First-principles data

Formula, System, Theory, Remark, BDE at 0 K [eV]
gas-phase dissociation V(NtBu)F3 → V(NtBu)F2 + F, -, PBE0-D3(BJ)//ωB97X-D3(BJ), not checked against measurements; the double hybrid and the other functionals disagree, 4.93
the gas-phase dissociation BMe2(dmp) → BMe(dmp) + CH3, dmp: 3-dimethylaminopropyl, r2SCAN-D4//ωB97X-D3(BJ), not checked against measurements, 3.65
the gas-phase dissociation MoCl5(thf) → MoCl5 + THF, thf: tetrahydrofuran, ωB97M-V//ωB97X-D3(BJ), not checked against measurements, 0.89
gas-phase dissociation GaMe3(py) → GaMe2(py) + CH3, py: pyridine, B2GP-PLYP-D3(BJ)//ωB97X-D3(BJ), not checked against measurements, 3.13